Calculated properties

| crystal | space group | functional | lowest zone-centre optic mode frequency (negative when imaginary) [cm-1] |
|---|---|---|---|
| Ti4IrPd3 | No. 123 | MACE-MPA-0 (machine-learned potential) | -87.75 |
| ThPtSn | F-43m | DFT (PBEsol) | 113.1 |